Computed values

## Ru2Al3 (I4/mmm), (001) surface, 14.3 Å film
MACE-MPA-0 (machine-learned potential) results
surface energy per unit area: 1.45 J m-2

## Hf3TiS5Se3 (P3m1), Bi replacing Ti, 1 out of 4
PBE+D3(BJ) results
substitution energy: 3.44 eV

## α-quartz GeO2 (P3221), (0001) surface, 9.6 Å film
rigid-ion Morse (force field) results
surface energy per unit area: 1.22 J m-2

## InGaAlP3 (P3m1), Sn replacing In, 1 out of 4
PET-OMat-S (machine-learned potential) results
substitution energy: 0.57 eV

## CdBiO2Cl (P2_1/m), free-standing 2D crystal, 2 layers thick
LDA results
ionization potential (IP): 7.31 eV

## NiAl2O4 (Fd-3m), Cu substituting for Ni, 1 in 4
PBE results
mean density of states in a window of roughly ±0.4 eV centred on EF: 0.418 states/eV per atom
spin polarisation near the Fermi level: -90.23 %
total magnetization of the cell: 7 μ_B
largest local magnetic moment (spin contribution): 1.672 μ_B

## BaSrRuO4 (I4mm)
MACE-MPA-0 (machine-learned potential) results
arithmetic mean of the Voigt and Reuss shear moduli: 40.51 GPa
E_VRH: 107.5 GPa
elastic constant C11: 145.2 GPa
elastic constant C12: 78.59 GPa
elastic constant C13: 77.89 GPa
elastic constant C33: 172.5 GPa

## HgCd2S2Se (P3m1), (11-20) surface, 6.3 Å film
HSE06 results
calculated direct gap Eg,dir: 2.279 eV

## CaMg2 (P63/mmc)
PBE results
remark: doubtful: it includes the strain energy of another functional's geometry
formation enthalpy: -0.15 eV per atom
experimental value: formation enthalpy -39.4 kJ/mol (Laves phase, 298 K, acid solution calorimetry)

## Zr3Cu2Zn (Fd-3m), neutral Cu-on-Zr antisite, 24-atom cell, from the pure elements
MACE-MPA-0 (machine-learned potential) results
formation energy: 0.38 eV

## MgCd2Zn2Te5 (R3m)
LDA results
mh* (harmonic average over directions): 0.210 m_e

## NbWS2Se2 (P-6m2)
r2SCAN+rVV10 results
mean density of states in a window of roughly ±0.4 eV centred on EF: 0.369 states/eV per atom

## MoSeTe (P63mc), sheet, 1 layer
PBE+D3(BJ) results
remark: doubtful
ionization potential (IP): 4.74 eV

## PdNiGaAs(010) surface (Pmn2_1), film 16.9 angstroms in thickness
PBEsol results
calculated bandgap: 0.00 eV

## Ru2Ni(11-20) surface (P-3m1), film 6.6 angstroms in thickness
PBE results
work function: 4.47 eV

## In4Ga4S3Se5 (Pm)
PBE+D3(BJ) results
effective mass of electrons: 0.12 m_e